Calculated properties

| formula | system | theory | remark | result |
|---|---|---|---|---|
| MoO2Cl2* → MoO2Cl* + Cl* on Mo(110) already carrying 23.2 × 10¹⁴ B adatoms/cm² | 1.12 nm² cell | rev-vdW-DF2 | - | Mo-Cl distance in the transition state (breaking bond) 2.59 Å; magnitude of the transition state's imaginary frequency (rigid slab) 101 cm-1; net Bader charge on the adsorbate in the transition state -0.84 e; zero-point correction to the forward barrier -0.01 eV |
| the reaction MoOCl4* + Si* → MoOCl3* + SiCl* on Mo/Si-terminated tetragonal MoSi2(110) | - | rev-vdW-DF2 | the barrier may be too low, as DFT didn't follow the whole path | Mo-Cl distance in the transition state (breaking bond) 3.35 Å; Cl-Si distance in the transition state (forming bond) 2.70 Å; magnitude of the transition state's imaginary frequency (rigid slab) 101 cm-1; net Bader charge on the adsorbate in the transition state -1.96 e; zero-point correction to the forward barrier 0.00 eV |